Computed values

LAK on r2SCAN geometries predicts that an O atom (bonded to 2 In and 1 Ga; 3.75 Å from the defect) at an O vacancy holding one H (charge +1; as H on metal; the missing O was bonded to 1 Ga and 2 Zn; nearest metals Ga at 1.7 Å, Zn at 2.2 Å, Zn at 2.3 Å, Ga at 3.2 Å and Ga at 3.4 Å) in amorphous InGaZnO4 (remark: such values missed their lab check; a learned potential made the glass) has a C_Q (e²qQ/h) of ¹⁷O of 4.08 MHz.